First-principles data

At the CHGNet 0.3.0 (machine-learned potential) level, Fe2S3 (R-3c, No. 167) (+0.8% biaxial strain in the (0001) plane) shows a strain-induced change in total energy of 0.745 meV per atom and an average in-plane stress (tensile positive) of 0.996 GPa.